Simulation summary

| crystal | symmetry | theory | isochoric specific heat at 298 K [J/(g K)] |
|---|---|---|---|
| Co1 Cu2 O3 | No. 59 | r²SCAN+U | 0.522 |
| Gd2Si2O7 | P-1 | DFT-r2SCAN | 0.392 |
| K2Mn(SO4)2·2H2O | No. 2 | r²SCAN+U | 0.803 |
| Cu1 La4 O7 | No. 12 | DFT-r2SCAN | 0.349 |
| LiCa2SiN3 | P21/c | DFT-r2SCAN | 0.803 |
| Mg1 O3 V1 | No. 62 | r²SCAN+U | 0.756 |
| scheelite-type yttrium orthovanadate | - | DFT-r2SCAN | 0.541 |
| lithium neodymium tetraphosphate | No. 15 | DFT-r2SCAN | 0.601 |
| K1 O8 Pr1 Se2 | No. 14 | DFT-r2SCAN | 0.480 |
| TlBe2(BO3)F2 | R32 | DFT-r2SCAN | 0.441 |
| ordered Rb1.5K0.5TlCl3 | No. 12 | r²SCAN+rVV10 | 0.320 |
| C2H2N8O3Pb | No. 15 | r²SCAN+rVV10 | 0.519 |
| Ag2 S6 Sc2 Ti1 | No. 162 | DFT-r2SCAN | 0.460 |
| Cu2 Mg2 P4 Sr3 | No. 164 | DFT-r2SCAN | 0.450 |
| Ca3 Fe2 N4 | No. 44 | DFT-r2SCAN | 0.616 |
| C4H10Hg2O6P2 | No. 14 | r²SCAN+rVV10 | 0.434 |
| Ba2MnTeO6 | Fm-3m | r²SCAN+U | 0.369 |
| tantalum pentafluoride | No. 12 | r²SCAN+rVV10 | 0.437 |
| Cs2V2O6·H2O | No. 57 | DFT-r2SCAN | 0.474 |
| aluminum iodate | No. 173 | DFT-r2SCAN | 0.435 |
| Ag1 In1 S1 Te1 | No. 9 | r²SCAN+rVV10 | 0.248 |
| magnesium niobate | No. 14 | DFT-r2SCAN | 0.539 |
| Nb1 O8 Sb3 | No. 7 | DFT-r2SCAN | 0.392 |
| B2 Ba2 Mg2 O10 Te1 | No. 64 | DFT-r2SCAN | 0.467 |
| paraelectric antimony sulfoiodide | - | r²SCAN+rVV10 | 0.254 |
| barium hexatitanate | No. 2 | DFT-r2SCAN | 0.589 |
| rubidium hexafluoroantimonate | No. 148 | DFT-r2SCAN | 0.516 |
| Gd3 O6 Sc1 | No. 36 | DFT-r2SCAN | 0.332 |
| B2 Ni1 O6 Pt1 | No. 148 | r²SCAN+U | 0.404 |
| LiMnO4·3H2O | No. 186 | r²SCAN+rVV10 | 1.21 |
| calcium hexafluorosilicate | No. 148 | DFT-r2SCAN | 0.828 |
| ferroelectric barium aluminate | - | DFT-r2SCAN | 0.483 |